We ran HSE on neutral antisite Sb on the Cu sublattice in Ti5CuSb2 (titanium copper antimonide) (C2/c, #15) (cell size N_atoms = 32) and found that its D(E) averaged from about 0.4 eV below to about 0.4 eV above EF is 0.592 states/eV per atom.
When a nanosheet of YHBrI (P6_3mc, #186) (4 ML) is calculated with r2SCAN+rVV10 (remark: doubtful), the electron affinity (EA) is 2.55 eV.
When P substituting for Te in Sc6IrTe2 (P31m) (1 in 12) is calculated with r²SCAN, the ΔE_sub is -0.60 eV.
We ran MACE-MPA-0 (machine-learned potential) on intermetallic W3Sn (Pm-3n, #223) and found that its cell volume per atom is 16.6 Å³ per atom.
We ran PET-MAD-S 1.6 (machine-learned potential) on the (001) facet of LaGaSe2 (lanthanum gallium selenide) (Cmcm, #63) (film thickness 8.4 Å) and found that its surface formation energy is 1.05 J/m².
We ran SevenNet-l3i5 (machine-learned potential) on the (001) facet of intermetallic YZr5In6 (Immm, #71) (film thickness 20.0 Å) and found that its surface formation energy is 1.06 J/m².
When the (110) facet of intermetallic Hf2VPt (P4/mmm, #123) (film thickness 9.2 Å) is calculated with optB86b-vdW, the magnetic moment per atom is 0.27 μB/atom.
When a Bi-for-Ta substitution in trirutile Ta2ZnO6 (1/8 substitution) is calculated with LDA (remark: doubtful: it includes the strain energy of another functional's geometry), the ΔE_sub is 7.64 eV.